First-principles data

compound, space group, system, functional, remark, result, experimental value
orthorhombic MgHg2Se2S, Cmc21, -, derived from a search for surface states (r2SCAN+rVV10), -, surface-to-bulk band gap ratio (semilocal DFT) 100 %, -
monoclinic Sm4RhSn4 intermetallic, C2/m, (20-1) surface, DFT-r2SCAN, -, surface energy per unit area 0.91 J/m2, -
2H-MoTe2, P63/mmc, -, DFT-r2SCAN, -, mass density 7.20 g/cm³; energy relative to the most stable decomposition products -68 meV/atom; atomization energy per atom 3.69 eV atom⁻¹, "density 7.7 g/cm³ (hexagonal, 298 K), cohesive energy 4.05 eV per atom (heats of formation)"
monoclinic ruthenium silicide (RuSi2), C2/m, (100) surface, DFT-r2SCAN, -, surface energy per unit area 1.82 J/m2, -
cubic barium lead oxide (Ba2PbO3), P213, -, DFT-r2SCAN, -, mass density 6.23 g/cm³; energy relative to the most stable decomposition products 121 meV/atom; atomization energy per atom 4.77 eV atom⁻¹, -
tetragonal Mn2GeO6, P42/mnm, -, DFT-r2SCAN, -, volume 9.2 Å³ per atom, -
tetragonal ScMg2 intermetallic, P4/nmm, -, DFT-r2SCAN, the magnetic order is undecided, total magnetic moment per atom 0.14 μB per atom, -
orthorhombic strontium tin hydride (Sr3SnH2), Cmcm, -, r2SCAN+rVV10, -, bulk modulus B0 31 GPa, -
monoclinic Na3Mg4Au3Sb2O12, C2/m, -, "r2SCAN+U, scaled to measurement", -, Mn²⁺ luminescence energy from r2SCAN+U 1.58 eV, -
orthorhombic zirconium tetrachloride, P21212, -, "r2SCAN+rVV10, for its lowest face", -, E_surf 0.11 J/m2; surface IP 8.10 eV, -
monoclinic Y5AlSi6O21, C2, -, PBE0, -, mass density 4.00 g/cm³; energy relative to the most stable decomposition products 25 meV/atom, -
hexagonal titanium tantalum tungsten carbide (Ti2TaW2C5), P63/mmc, -, DFT-r2SCAN, -, bulk modulus B0 330 GPa, -
trigonal La10O10TeSe4, P-3m1, -, evGW0, -, calculated band gap 2.88 eV, -
perovskite lanthanum rhodate, -, -, DD-r2SCANH with spin-orbit coupling, -, calculated band gap 1.73 eV, band gap 1.35 eV
rhombohedral Ta(SeO3)F3, R-3, (0001) surface, r2SCAN+rVV10, -, E_vac − E_VBM 9.50 eV, -
monoclinic In2P3N7, C2/c, (001) surface, DFT-r2SCAN, -, surface energy per unit area 1.01 J/m2, -
triclinic copper titanium oxide (Cu2Ti2O5), P-1, -, DFT-HSE06, -, calculated band gap 2.67 eV, -
orthorhombic Zn3Be6SeS8, Imm2, -, r2SCAN+rVV10, -, mass density 3.34 g/cm³; atomization energy per atom 4.19 eV atom⁻¹, -
orthorhombic CsK2LiBaMg3F12, Cmcm, -, r2SCAN+rVV10, -, area-weighted mean surface energy from the Wulff construction 0.35 J/m2; Wulff area fraction of the main facet family 62 %; flatness of the crystal's equilibrium form 3.35; elongation of the equilibrium crystal shape 1.01; particle sphericity from the Wulff construction 0.69; nanoparticle formation energy (size 5 nm) -3.588 eV atom⁻¹, -
orthorhombic La2Au3Sn5 intermetallic, Cmc21, -, DFT-r2SCAN, -, heat of formation -0.58 eV atom⁻¹, -
tetragonal cesium gallium oxide (CsGaO2), I-42d, -, r2SCAN+rVV10, -, total magnetic moment per atom 0.00 μB per atom, -
rhombohedral nickel molybdate, R-3, (0001) surface, r2SCAN+U+rVV10, -, surface energy per unit area 0.20 J/m2, -
triclinic zinc molybdate, P-1, -, DD-RSH-CAM with spin-orbit coupling, -, calculated minimum direct energy gap less the fundamental gap with the dielectric-dependent range-separated hybrid DD-RSH-CAM 0.04 eV, -
tetragonal ordered ZnGe0.5Si0.5P2, I-4, -, DFT-r2SCAN, -, heat of formation -0.35 eV atom⁻¹, -
MgZnSi2N4, Pc, (010) surface, r2SCAN+rVV10, -, surface energy per unit area 2.32 J/m2, -
orthorhombic sodium palladium sulfide (Na2PdS), Cmcm, -, DFT-HSE06, -, calculated Eg^dir 1.04 eV; calculated band gap with SOC 0.56 eV; mass density 3.89 g/cm³; energy relative to the most stable decomposition products -4 meV/atom, -
V5B6, Cmmm, (111) surface, DFT-r2SCAN, -, work function 4.66 eV, -
cubic niobium iron osmium antimonide (Nb4FeOs3Sb4), P-43m, -, DFT-r2SCAN, -, heat of formation -0.34 eV atom⁻¹, -
monoclinic PmSmMgSiO6, P21, -, DFT-r2SCAN, -, volume 10.7 Å³ per atom, -
rhombohedral Hf2Ta8CuC9N2, R-3m, -, DFT-r2SCAN, -, mass density 13.07 g/cm³; energy relative to the most stable decomposition products 84 meV/atom; atomization energy per atom 7.95 eV atom⁻¹; electronic density of states at the Fermi level N(EF) 0.26 per eV per atom, -
monoclinic bismuth dioxide, C2/c, -, DFT-r2SCAN, -, self-trapping energy of the electron polaron 0.02 eV; self-trapped electron level depth 0.71 eV, -
monoclinic niobium boride (NbB3), C2/c, -, DFT-r2SCAN, -, heat of formation -0.52 eV atom⁻¹, -